First-principles data

DFT (r2SCAN) run on Hf2NbMo3 (R-3m), +2% equibiaxial strain in (0001) finished: strain normal to the (0001) plane = -1.813 %
DFT (r2SCAN) run on Zn4Hg3Se3Te4 (R3m), +1% biaxial strain in the (0001) plane finished: strain normal to the (0001) plane = -0.712 %
DFT (r2SCAN) run on Zr2InN (P63/mmc), +0.8% equibiaxial strain in (0001) finished: strain normal to the (0001) plane = -0.659 %
DFT (r2SCAN) run on Ag2O (R-3m), +2.4% biaxial strain in the (0001) plane finished: strain normal to the (0001) plane = -2.729 %
DFT (r2SCAN) run on LaY2B6 (R-3m), +3% biaxial strain in the (0001) plane finished: strain normal to the (0001) plane = -2.225 %
DFT (r2SCAN) run on Ga2Al2N3P (R3m), -1% equibiaxial strain in (0001) finished: strain normal to the (0001) plane = 0.430 %
r²SCAN+D3(BJ) run on TiSn2NbSe8 (P3m1), -3% equibiaxial strain in (0001) finished: strain normal to the (0001) plane = 1.785 %
DFT (r2SCAN) run on RuCo2Ni2Si10 (R3m), -2.4% equibiaxial strain in (0001) finished: strain normal to the (0001) plane = 1.723 %
DFT (r2SCAN) run on ZrVN2 (P3m1), -1% biaxial strain in the (0001) plane finished: strain normal to the (0001) plane = 0.859 %
hybrid DFT (HSE06) run on hexagonal perovskite BaNiO3, +1% equibiaxial strain in (0001) finished: strain normal to the (0001) plane = -0.231 %
r²SCAN+D3(BJ) run on ordered Hf0.8Zr0.2S1.8Te0.2 (P3m1), +1% equibiaxial strain in (0001) finished: strain normal to the (0001) plane = -0.433 %
DFT (r2SCAN) run on Ta2N (P-31m), +0.75% biaxial strain in the (0001) plane finished: strain normal to the (0001) plane = -0.593 %
DFT (r2SCAN) run on Hf3Zr3PtSb2 (P-62m), +2% biaxial strain in the (0001) plane finished: strain normal to the (0001) plane = -1.732 %
DFT-PBEsol run on Mn3GaVSe8 (R3m), -0.5% equibiaxial strain in (0001) (remark: doubtful) finished: strain normal to the (0001) plane = 0.228 %
DFT (r2SCAN) run on CsVCl3 (P63/mmc), +0.5% biaxial strain in the (0001) plane (remark: doubtful: the run may have ended in a false, metastable or unconverged electronic or spin state) finished: strain normal to the (0001) plane = -0.155 %
DFT (r2SCAN) run on Ba2PtCuSb2 (P-6m2), -3% equibiaxial strain in (0001) finished: strain normal to the (0001) plane = 2.002 %
DFT (r2SCAN) run on ThCu2Sb2 (P-3m1), +2.25% equibiaxial strain in (0001) finished: strain normal to the (0001) plane = -1.548 %
DFT (r2SCAN) run on Y8Pd (P-62m), -0.8% biaxial strain in the (0001) plane finished: strain normal to the (0001) plane = 0.634 %
DFT-PBEsol run on CoPt2Ni9 (P-3m1), -0.5% equibiaxial strain in (0001) finished: strain normal to the (0001) plane = 0.335 %
HSE06+D3 run on InAl3S4 (P63mc), +1% biaxial strain in the (0001) plane finished: strain normal to the (0001) plane = -0.437 %
DFT (r2SCAN) run on CeCo3B2 (P6/mmm), +2% biaxial strain in the (0001) plane finished: strain normal to the (0001) plane = -2.199 %
DFT (r2SCAN) run on TiTaNbMo6 (P312), -1.5% equibiaxial strain in (0001) finished: strain normal to the (0001) plane = 1.894 %
DFT (r2SCAN) run on Zr5CdPb3 (P63/mcm), -0.5% equibiaxial strain in (0001) finished: strain normal to the (0001) plane = 0.278 %
hybrid DFT (HSE06) run on Pb5CdSeTe5 (P3m1), -1.6% biaxial strain in the (0001) plane finished: strain normal to the (0001) plane = 1.403 %